Calculated properties

hexagonal NbS [P-6m2], iron dopant on a niobium site (Fe<sub>Nb</sub>), 25% Fe doping by TASK → density of states within about 0.4 eV of the Fermi level 0.527 states/eV per atom, spin polarisation near the Fermi level -19.26 %, net spin moment of the cell 2.808 μB, largest spin moment on one atom 2.932 μB
tetragonal HfV<sub>2</sub>Ga<sub>4</sub> [I4/mmm], neutral vanadium-on-hafnium antisite defect, supercell size: 28 atoms, reference: pure elements by r²SCAN+D3(BJ)-ATM (remark: doubtful: it includes the strain energy of another functional's geometry) → formation energy 1.35 eV